Computed values

ZrY<sub>6</sub>O<sub>12</sub> (R-3), neutral oxygen vacancy defect (v<sub>O</sub>) (next to 3 Y and 1 Zr), 38-site supercell
functional: HSE06
DOS within ~0.4 eV of E<sub>F</sub>: 0.517 states/eV per atom

La2Fe2CSi2 (C2/m)
functional: HSE06
DOS within ~0.4 eV of E<sub>F</sub>: 0.302 states/eV per atom

Ta6Zn7 (R-3m), Al substituting for Zn (6-fold site), 3.57% Al
functional: r2SCAN
DOS within ~0.4 eV of E<sub>F</sub>: 0.474 states/eV per atom

Al<sub>9</sub>PtMoW (P312), substitutional zinc impurity at the aluminum site (Zn<sub>Al</sub>) (site 4 of 4), substitution level 1/27
functional: BEEF-vdW
DOS within ~0.4 eV of E<sub>F</sub>: 0.464 states/eV per atom